hydroxylated monoclinic HfO2(-111), with 2.3 terminal OH and 2.3 bridging OH per nm², band of the scissor of CH2 bonded to C and S (one mode per cell) at the reacting site after the step OH* + EtSH → SEt* + H2O, 1.3 nm² cell; DFT-PBEsol (remark: not checked against measurements; the product may have lower forms; rough, from few k-points); total in-plane IR intensity per cell (both components added) 9.2 km/mol
glassy Al2O3, reaction Al-O + H2 → Al-H + H-O of one molecule with one Al-O bond, single reaction site chosen for low ETS and low E_product, 1.83 Å bond, first shell of attacked Al: 5 O, of leaving O: 3 Al, θ at O = 118° and 148° relative to the bond; PBE0-D3(BJ) on r2SCAN+rVV10 geometries (remark: barely checked against measurements; a learned potential made the glass; other bonds change too; probably about 0.2 eV too low, to judge by coupled cluster on molecules; the search is unsure in glasses with a metal; includes a lasting rearrangement of the glass); ΔE‡ (relative to the separated gas molecule and glass) 0.46 eV
pair of neutral Co and Tc atoms in vacuum, zero of energy at infinitely separated atoms, lowest electronic state obtained; scalar-relativistic CCSD(T) (remark: not checked against measurements; less sure, as one determinant describes the pair poorly); interaction energy at a separation of 0.9 Å 174.0 eV; interaction energy at a separation of 1.2 Å 35.42 eV; interaction energy at a separation of 1.5 Å 5.922 eV; interaction energy at a separation of 1.8 Å -0.175 eV; interaction energy at a separation of 2 Å -1.152 eV
dimerized Si0.5Ge0.5(100)-(2×1) with all dimer atoms singly capped by hydrogen, etch step (*Ge)2(*GeH)Si(OH) + H2O(g) → (*Ge)2Si(OH)2 + *GeH2 (H2O breaking the Si-Ge dimer bond), reacting Si: initial d(Si-O) = 1.66 Å, d(Si-Ge) = 2.39, 2.39, 2.46 Å, 2.46 Å bond broken, 1.22 nm² supercell; r2SCAN+rVV10 (remark: one random arrangement of the alloy; so low a frequency is only rough); lower bound on the magnitude of the TS imaginary frequency 181 cm^-1
low-k organosilicate glass (SiCOH) with a 1:1 CH3:Si ratio (Si22C22O33H66 supercell), one triplet O2 molecule, lowest-energy interstitial site of one cell, centre 2.47 Å from the nearest pristine host atom, shortest contact with the host O···H 2.75 Å; PBE0-D3(BJ) on r2SCAN+rVV10 geometries (remark: not checked against measurements; the glass is a bond-switching model; the search can miss sites where the gas takes an electron or reacts); E_sol (vs. free gas, < 0 if bound) -0.15 eV
SiO2 glass with six Si atoms per OH group (represented by Si36O75H6), one CH4 molecule, saddle point at a single cell's diffusion bottleneck, in an Si10O10 ring, centered 2.37 Å from the closest atom of the guest-free glass, closest contact d(H–O) = 2.02 Å; r2SCAN+rVV10 (remark: the glass is a bond-switching model); 7th highest harmonic frequency of the guest (host atoms fixed) 1350 cm^-1; 8th highest harmonic frequency of the guest (host atoms fixed) 1330 cm^-1; 9th highest harmonic frequency of the guest (host atoms fixed) 1320 cm^-1; 10th highest harmonic frequency of the guest (host atoms fixed) 410 cm^-1; 11th highest harmonic frequency of the guest (host atoms fixed) 380 cm^-1; 12th highest harmonic frequency of the guest (host atoms fixed) 280 cm^-1
aluminium nitride (AlN), Ga(Al)-Vac(N) complex, most stable geometry for each charge state; DFT-HSE06 (remark: not checked against measurements); ΔE^f (q = -1, EF = Ev, hydrostatic, ΔV/V0 = -1.5%) 41 meV; ΔE^f (q = -1, EF = Ev, hydrostatic, ΔV/V0 = +1.5%) -52 meV; formation enthalpy change of the defect in charge state -1 with -2% equibiaxial strain in the (001) plane, Fermi energy at the valence-band edge -96 meV; formation enthalpy change of the defect in charge state -1 with +2% equibiaxial strain in the (001) plane, Fermi energy at the valence-band edge -196 meV; change in defect formation energy at -1% strain under uniaxial stress along [100] for charge state -1, most favorable orientation, Fermi level at the VBM -26 meV; change in defect formation energy at +1% strain under uniaxial stress along [100] for charge state -1, most favorable orientation, Fermi level at the VBM -44 meV
gallium monoarsenide (GaAs), Ni(Ga) center, M_tot = 2 μ_B at q = -1, M_tot = 1 μ_B at q = -2; DD-r2SCAN (remark: such values missed their lab check); free-to-bound emission linewidth at 0 K (hole capture in charge state -2) 0.12 eV
wurtzite GaN with Gd on 33.3% of the cation sites, (0001) film at -1% biaxial strain, one quasi-random Ga32Gd16N48 cell; DFT-r2SCAN (remark: the same calculation in r2SCAN+rVV10 missed its lab check); optical dielectric constant normal to the c-axis 6.21; ε∞ (E ∥ c) 6.26
surface-hydroxylated m-ZrO2(-111) (4.5 OH_br/nm²), N atom (in C4H13N2OZr; bonded to 2 C and Zr) of the adsorbed product of the step O-Zr(NMe2)3* + H2O → O-Zr(NMe2)2(OH)* + HNMe2 (earlier: Zr(NMe2)4 binds at O-H and loses NMe2 as HNMe2), coverage = 0.75/nm2; PBEsol ΔSCF on r2SCAN+rVV10 geometries (remark: its lab check passed, but had no case like this; the product may have lower forms); EB(N 1s) (adsorbate-free surface E_vac = 0, calibrated to one experimental line) 402.56 eV
pair of neutral P and I atoms in vacuum, zero of energy at infinitely separated atoms, lowest electronic state obtained; scalar-relativistic Hartree-Fock (remark: not checked against measurements); interaction energy at a separation of 0.6 Å 883.9 eV; interaction energy at a separation of 0.7 Å 536.3 eV; interaction energy at a separation of 0.8 Å 334.0 eV; interaction energy at a separation of 0.9 Å 217.9 eV; interaction energy at a separation of 1 Å 147.7 eV; interaction energy at a separation of 1.1 Å 102.5 eV
CoCp2 adsorbed on bare Si(100), with buckled dimers (p(2×2)), coverage 0.85 per nm², intact; r2SCAN+rVV10 (remark: partly dissociated, with a bond stretched by over 18%); shortest bond length between an Co atom of the adsorbate and an Si atom of the surface 2.25 Å; shortest bond length between an C atom of the adsorbate and an Si atom of the surface 1.93 Å; largest change in Co-C bond length on adsorption 1.274 Å; largest change in C–C bond distance upon adsorption 0.106 Å; largest change in C-H bond length on adsorption 0.022 Å
intermediate species in the vapor-phase ligand exchange of WF6 with AlH3 producing WHF5 and AlH2F, 2S+1 = 1, both reactant-side and product-side bonds present; r2SCAN-D4//ωB97X-D3(BJ) (remark: not checked against measurements); H − H(separated reactants) at 298 K -80.4 kJ/mol
cubic boron monoarsenide [No. 216], H(i) center, [defect] = 1×10²⁰ cm⁻³, q = -1, ignoring scattering from mobile carriers; PBEsol (partly with r2SCAN force constants) + T-matrix and Boltzmann transport (remark: the same calculation in r2SCAN missed its lab check on dopants that give free carriers; from a small supercell, whose images affect the defect strongly); ⟨τph-def⁻¹⟩ at 1.5 THz 0.26 ns⁻¹; ⟨τph-def⁻¹⟩ at 2 THz 0.90 ns⁻¹; ⟨τph-def⁻¹⟩ at 3 THz 7.3 ns⁻¹; ⟨τph-def⁻¹⟩ at 4 THz 36 ns⁻¹; ⟨τph-def⁻¹⟩ at 6 THz 35 ns⁻¹; ⟨τph-def⁻¹⟩ at 8 THz 32 ns⁻¹
SiO2(101) (α-cristobalite, single SiOH: 4.9 nm⁻²), surface O atom (bonded to Si, and to Zn of the adsorbate; 0.3 Å below the adsorbate-free surface's top heavy atom) beside the adsorbed product of the step Zn-O-H* + HfCl4 → Zn-O-HfCl3* + HCl (earlier: ZnMe2 binds at O-H and loses Me as CH4, then H2O replaces the grafted group's Me with OH, releasing CH4), coverage = 0.61/nm2; HSE06 ΔSCF on r2SCAN+rVV10 geometries (remark: its lab check passed, but had no case like this; the product may have lower forms); EB(O 1s) (adsorbate-free surface E_vac = 0, calibrated to one experimental line) 536.40 eV; ΔEB(O 1s) relative to the substrate line -1.55 eV
atomic Cl adsorbed on Si-terminated C54-TiSi2(111) precovered with 8.8 Br per nm², 1.36 nm² cell; optB88-vdW//rev-vdW-DF2 (remark: the same calculation in rev-vdW-DF2 missed its lab check on clean surfaces; the surface itself rearranges; an adsorbed state may be short-lived; the layer has a lower arrangement that the search missed; the search may have missed a lower arrangement of the layer; may include a further rebuilding of the surface; the layer is metastable); ΔE_ads (negative for stable adsorption) -2.95 eV; coverage-induced change in adsorption energy from the clean surface (positive if weaker) 0.31 eV
gaseous HfCpBr3, name: tribromo(cyclopentadienyl)hafnium; B2GP-PLYP-D3(BJ)//ωB97X-D3(BJ) (remark: not checked against measurements); ionisation energy (vertical) 9.49 eV; AIE 9.18 eV; vertical electron affinity (VEA) 0.45 eV; AEA 0.84 eV; vertical detachment energy (VDE) of the anion 1.19 eV
W_Ni in the outermost plane of δ-Ni2Si(100) (Ni termination), shortest axis b, longest axis c; RPBE on rescaled rev-vdW-DF2 geometries (remark: the same calculation in rev-vdW-DF2 missed its lab check on pure metals; run without spin, though it may be magnetic); segregation energy E_seg with respect to the same type of site at a depth of 4.4 Å (negative if this site is favoured) 1.07 eV
Σ3 [1-10] asymmetric tilt grain boundary with boundary planes (552) and (112) in bcc Fe; DFT-PBEsol (remark: not checked against measurements; the boundary has opposed moments; the cleaved cell has opposed moments); work of separation 4.79 J/m2
gallium mononitride (GaN), B(Ga)-Zn(Ga) complex, charge -1, C1 symmetry, local vibrational mode: the 2nd highest of 8; PBEsol at r2SCAN's lattice (remark: may lie within the host's longitudinal optical band); harmonic wavenumber 744 cm^-1
the gas-phase ion-pair formation e⁻ + Ni(MeCp) → Ni⁺ + MeCp⁻ + e⁻; r2SCAN-D4//ωB97X-D3(BJ) (remark: not checked against measurements); thermochemical reaction threshold ΔE(0 K) 9.40 eV
CH2CH adsorbed on Al-terminated RuAl(100); rev-vdW-DF2 (remark: this method missed its lab check); energy of formation from CH4(g) and H2(g) 2.18 eV
single Ru adatom on a coherently strained Cu bilayer on a substrate of Ir(111); r2SCAN+rVV10 (remark: the adatom is metastable, as it's lower once it enters or rearranges the surface; it's partly embedded in the top layer; the added element's arrangement is assumed); energy change on exchange with a surface atom -0.776 eV
near-interface Si dangling bond with two C and one N back-bonds at nitrided SiO<sub>2</sub> on 4H-SiC(11-20), 0.6 Å into the 4H-SiC from interface 1, total charge 0, reaction: Si-F + H2O → Si-OH + HF; r2SCAN+rVV10 + transition-state theory with a kT/h prefactor (remark: one path at one site in one model; an end point may not be fully relaxed; the reactants have a lower arrangement; not checked against measurements); log10 of the forward rate constant (s⁻¹) from the ZPE-corrected barrier at 125 °C 0.4; log10 of the forward rate constant (s⁻¹) from the ZPE-corrected barrier at 400 °C 5.7
aqueous process that converts H2O2 + In(OH)2(NHIn(OH)2(H2O))(H2O) to In(OH)2(OOH)(H2O) + In(OH)2(NH2)(H2O), non-ionized species at 1 mol·L⁻¹ in pure water, solvent not modeled explicitly; LC-ωPBE-D3(BJ)/SMD//B3LYP-D4 (remark: checked against only a few measurements); ΔrG(25 °C) 10.5 kJ/mol
the aqueous reaction SiF(SiH3)3 + H2O2 → HF + Si(OOH)(SiH3)3, undissociated molecules at 1 mol/L in pure water, no explicit solvent; DLPNO-CCSD(T)/CBS//B3LYP-D4 plus ωB97M-V/SMD solvation (remark: checked against only a few measurements; the continuum hydrates HF too weakly); ΔrG(25 °C) 42.1 kJ/mol
bare, unpassivated NiSi(010) (space group No. 62, Pnma setting, b shortest), surface Ni atom (bonded to 4 Si, and to Cl of the adsorbate; 0.1 Å above the adsorbate-free surface's top heavy atom) beside reacted SiCl4 (split into Cl3Si (on Ni and Si) and Cl (on Si)), coverage = 0.89/nm2; PBEsol ΔSCF on r2SCAN+rVV10 geometries (remark: its lab check passed, but had no case like this; the thin slab distorts; the surface is metastable, as it has a lower form; other products may be lower); ΔEB(Ni 2p3/2) relative to the substrate line -0.86 eV
gaseous ZrCp, name: (cyclopentadienyl)zirconium; r2SCAN-D4//ωB97X-D3(BJ) (remark: not checked against measurements; a ground state's spin is unsure); ionisation energy (vertical) 5.49 eV; AIE 5.50 eV; vertical electron affinity (VEA) 0.61 eV; AEA 0.65 eV
HOSO3⁻ + H dissociation channel of electron attachment to an isolated H2SO4 molecule, parent molecule: sulfuric acid; PBE0-D3(BJ)//ωB97X-D3(BJ) (remark: not checked against measurements); thermochemical reaction threshold ΔE(0 K) -0.10 eV
amorphous In-Zn mixed oxide with a molar In-to-Zn ratio of 1:2, random atom, pristine structure; HSE06 ΔSCF on r2SCAN geometries (remark: not checked against measurements; a learned potential made the glass); Zn 2p core-level binding energy shift relative to the Zn average in the defect-free film (minimum over 4 sites) -0.15 eV; maximum ΔEB(Zn 2p) over 4 sites, referenced to the mean for Zn in the defect-free film 0.69 eV; 1σ scatter in ΔEB(Zn 2p) over 4 sites 0.36 eV
gas-phase reaction e + MoF4Cl → MoF3Cl + F⁺ + 2e; ωB97M-V//ωB97X-D3(BJ) (remark: not checked against measurements); thermochemical reaction threshold ΔE(0 K) 21.22 eV
Cl-atom loss on electron ionization of gaseous SiClBr2I (products: SiBr2I⁺ + Cl + 2 e⁻); ωB97M-V//ωB97X-D3(BJ) (remark: not checked against measurements); thermochemical reaction threshold ΔE(0 K) 11.91 eV